| crystal | space group | case | functional | result |
|---|---|---|---|---|
| beta-bismuth(I) iodide | - | - | rev-vdW-DF2 | reciprocal of the direction-averaged inverse hole effective mass 0.642 m_e |
| Mo2S3Se | Pmm2 | under biaxial strain of +2.4% in the (010) plane | PBE+D3(BJ) | reciprocal of the direction-averaged inverse hole effective mass 0.660 m_e; strain energy per atom 15.68 meV atom⁻¹; avg. in-plane stress (+ = tension) 5.828 GPa |